DFT results

Formula & Case & Theory & Remark & Initial-state chemical shift of the O 1s binding energy from its mean in the defect-free film [eV] & Initial-state O 1s core-level binding energy shift relative to the same atom in the defect-free structure [eV] \\
\hline
amorphous InGaZnO$_{4}$ with a low mass density of 4.75 g cm⁻³ & O atom (bonded to 1 In and 2 Zn; 3.53 Å from the defect) at an O vacancy (charge +2; the missing O was bonded to 1 In, 1 Ga and 1 Zn; nearest metals In at 2.3 Å, Zn at 2.4 Å, Ga at 2.7 Å, Zn at 2.9 Å and Zn at 3.5 Å) & DFT (r2SCAN) & not checked against measurements; a learned potential made the glass; includes a lasting rearrangement of the glass; without the cell's charged background, about 0.2 eV higher per unit of positive charge; with the core hole its sign may differ & 0.39 & 0.46 \\